DFT results

According to r²SCAN, a neutral Co interstitial in SrCo2GeP (space group I4mm) (25-atom cell, from the pure elements) has an E_form of 1.7 eV.

At the vdW-DF3-opt2 level, a neutral Zr vacancy in Zr2Nb2C3 (space group R-3m) (28-atom cell, from the pure elements) (remark: doubtful: it includes the strain energy of another functional's geometry) shows an E_form of 3.9 eV.

According to PBEsol, a neutral C interstitial (C_i) in SnTe8Ti4 (space group R-3m, #166) (vs. pure elements, 26 atoms/cell) has an E_form of 1.4 eV.

At the r2SCAN+D3(BJ)+SOC level, a neutral Se-on-Sn antisite (site 2 of 2) in TaTi2Sn2Se10 (space group P3m1) (45-atom cell, from the pure elements) (remark: doubtful: it includes the strain energy of another functional's geometry) shows an E_form of 1.7 eV.

According to LDA, a neutral Sc interstitial in Sc4SbTe3 (space group I4/mmm) (32-atom cell, from the pure elements) (remark: doubtful: it includes the strain energy of another functional's geometry) has an E_form of 2.8 eV.

According to PBEsol, a neutral Zr-on-Y antisite in YZrB4 (space group P6/mmm) (24-atom cell, from the pure elements) has an E_form of -1.1 eV.

According to r²SCAN, a neutral Ba interstitial in BaPbHf2O6 (space group Amm2) (30-atom cell, from the pure elements) (remark: doubtful: two programs disagree under PBEsol) has an E_form of 2.2 eV.

According to r²SCAN, a neutral Cu interstitial (Cu_i) in CdMg3S8Zn4 (space group Cm, #8) (vs. pure elements, 32 atoms/cell) has an E_form of 2.8 eV.

At the SCAN+rVV10 level, a neutral V vacancy in VNiP (space group P-62m) (27-atom cell, from the pure elements) (remark: doubtful: it includes the strain energy of another functional's geometry) shows an E_form of 1.2 eV.

According to OFR2, a neutral Ga vacancy (VGa) in Ga3Mg3PdPt2 (space group P31m, #157) (vs. pure elements, 27 atoms/cell) (remark: doubtful: it includes the strain energy of another functional's geometry) has an E_form of 1.4 eV.

At the mBEEF level, the neutral Sb self-interstitial (Sb_i) in As2In3Sb (space group P-3m1, #164) (vs. pure elements, 24 atoms/cell) (remark: doubtful: it includes the strain energy of another functional's geometry) shows an E_form of 1.4 eV.

At the mBEEF level, a neutral P vacancy (4-fold site) in La2Ni4AlP3 (space group P-4m2) (30-atom cell, from the pure elements) (remark: doubtful: it includes the strain energy of another functional's geometry) shows an E_form of 3.3 eV.

At the PET-OMAD-S (machine-learned potential) level, a neutral Hf vacancy (VHf) (site 2 of 3) in Hf3N6Ti2Zr (space group P1, #1) (vs. pure elements, 36 atoms/cell) shows an E_form of 2.7 eV.

At the PBEsol level, a neutral Se vacancy (VSe) (next to 3 Cd and 3 Sn) in CdSe4Sn3 (space group R-3m, #166) (vs. pure elements, 32 atoms/cell) shows an E_form of 2.1 eV.

At the PBEsol level, a neutral Co vacancy (VCo) in CoH6Rb3 (space group Fm-3m, #225) (vs. pure elements, 40 atoms/cell) shows an E_form of 3.6 eV.

At the SCAN+rVV10 level, a neutral W vacancy (next to 2 Ge and 8 Si) in W3MoGeSi7 (space group Imm2) (36-atom cell, from the pure elements) (remark: doubtful: it includes the strain energy of another functional's geometry) shows an E_form of 3.0 eV.

At the SevenNet-0 (machine-learned potential) level, a neutral Pt-on-Cu antisite in MoPt9Cu2 (space group P4/mmm) (48-atom cell, from the pure elements) shows an E_form of 0.5 eV.

At the r²SCAN level, the neutral Si self-interstitial (Si_i) in Ge7Si (space group P-4m2, #115) (in the silicon-rich limit, using a cell of 32 atoms) (remark: doubtful) shows an E_form of 4.5 eV.

According to PBEsol, a neutral Pd vacancy (VPd) in Pd2Zn7Zr3 (space group C2/m, #12) (vs. pure elements, 36 atoms/cell) has an E_form of 1.9 eV.

At the r2SCAN+D3(BJ)-ATM level, a neutral Al-on-Ga antisite defect (AlGa) (site 2 of 3) in AlGa2P3 (space group P-4m2, #115) (vs. pure elements, 48 atoms/cell) shows an E_form of -0.4 eV.

At the OFR2 level, a neutral Ir-on-In antisite (7-fold site) in Ir3In7 (space group Im-3m) (40-atom cell, Ir-rich) (remark: doubtful: it includes the strain energy of another functional's geometry) shows an E_form of 1.0 eV.

At the PBEsol level, a neutral Cu-on-Ag antisite defect (CuAg) in AgCaCu4 (space group F-43m, #216) (vs. pure elements, 24 atoms/cell) shows an E_form of 0.5 eV.

At the PBEsol level, a neutral vanadium-on-Pt antisite defect (site 1 of 5) in Pt14TaV (space group P4/mmm, #123) (vs. pure elements, 32 atoms/cell) shows an E_form of -1.4 eV.

According to PBEsol, a neutral Sb vacancy (next to 10 Hf) in Hf10PtSb5 (space group C2) (32-atom cell, from the pure elements) has an E_form of 4.1 eV.

According to PBEsol, a neutral Ta-on-Al antisite defect (TaAl) (next to 8 Al, 1 Nb, 1 Ta and 2 W) in Al9NbTaW (space group Fmm2, #42) (vs. pure elements, 36 atoms/cell) has an E_form of 0.7 eV.

At the vdW-DF3-opt1 level, a neutral Hf-on-Nb antisite defect (HfNb) in Hf4N4Nb (space group I4/m, #87) (vs. pure elements, 36 atoms/cell) (remark: doubtful: it includes the strain energy of another functional's geometry) shows an E_form of -0.6 eV.

At the HSE06 level, a neutral S vacancy (VS) (site 3 of 4) in S4SeTeZn6 (space group Cm, #8) (vs. pure elements, 36 atoms/cell) shows an E_form of 3.8 eV.

According to r²SCAN, a neutral S-on-Ni antisite defect (SNi) in thiospinel Co2NiS4 (vs. pure elements, 28 atoms/cell) has an E_form of 3.4 eV.

According to MACE-MPA-0 (machine-learned potential), a neutral S vacancy (site 1 of 2) in Zn4S3Te (space group P-4m2) (32-atom cell, from the pure elements) has an E_form of 3.6 eV.

At the vdW-DF-C09 level, a neutral Hf vacancy (VHf) (11-fold site) in Bi2Hf6Si (space group P31m, #157) (vs. pure elements, 27 atoms/cell) (remark: doubtful: it includes the strain energy of another functional's geometry) shows an E_form of 1.7 eV.

According to r2SCAN+rVV10, a neutral Pt vacancy (Vac_Pt) (site 4 of 5) in MoPt14V (space group P4/mmm, #123) (vs. pure elements, 32 atoms/cell) (remark: doubtful: it includes the strain energy of another functional's geometry) has an E_form of 1.5 eV.

According to PBEsol, a neutral As-on-Ga antisite defect (AsGa) in Al4As6GaIn (space group P3m1, #156) (vs. pure elements, 48 atoms/cell) has an E_form of 1.7 eV.